Computed values

formula  symmetry  method  result
rhombohedral ThAg6F12  R-3  r²SCAN  field gradient Vzz (Ag) 3.42 ×10²¹ V/m²; field gradient's asymmetry (Ag) 0.28; field gradient Vzz (Th) 9.94 ×10²¹ V/m²; field gradient's asymmetry (Th) 0.00; quadrupole coupling size (Th) 747 MHz; highest NQR line (Th) 224 MHz
monoclinic TaNp2Na3N6  C2/m  r²SCAN  magnetic moment 0.33 μB/atom